{"formula": "F4 Fe5 O4", "sg": "R3m", "xc": "r2SCAN+U", "net magnetic moment μ [Bohr magnetons per atom]": 0.92}
{"formula": "calcium manganese tungsten oxide Ca2MnWO6", "sg": "R3", "xc": "r2SCAN+U", "net magnetic moment μ [Bohr magnetons per atom]": 0.00}
{"formula": "sodium gallium tin sulfide Na2Ga2SnS6", "sg": "I-42d", "xc": "r2SCAN+rVV10", "net magnetic moment μ [Bohr magnetons per atom]": 0.00}
{"formula": "Zr-Ti-W compound Zr4Ti3W5", "sg": "Amm2", "xc": "GGA-PBE", "net magnetic moment μ [Bohr magnetons per atom]": 0.00}